First-principles data

According to r2SCAN, kotulskite (PdTe) (P6_3/mmc, No. 194) has a ħω_p (intraband, unscreened) of 5.72 eV, a smallest principal Drude plasma energy ħω_p of 5.14 eV, a plasmonic quality factor −ε1/ε2 at 633 nm of 1.2, a solar absorptance αs (opaque) of 25 %, a T_lum (film thickness 10 nm) of 37 % and an average interband ε₂ between 800 and 2500 nm of 42.
At the r2SCAN level, tetragonal Sr2Cu3Zn5 (P-4m2, No. 115) shows a Fermi-level density of states of 0.41 per eV per atom.
According to HSE06, HfNiSi (P63mc) has a theoretical energy gap including spin-orbit interaction of 0.00 eV.
At the r2SCAN+rVV10 level, monoclinic AgCu(NH3)4(SCN)3 (C2/m, No. 12) shows an electron effective mass mn* (density of states) of 16 m₀, an effective density of states in the conduction band at 300 K of 1.6e+21 per cm³, a gap to the next-higher conduction band in the same spin channel of 1.58 eV, a hole effective mass mh* of 22 m₀, a hole DOS effective mass of 12 m₀ and a valence band effective density of states Nv at 300 K of 1e+21 per cm³.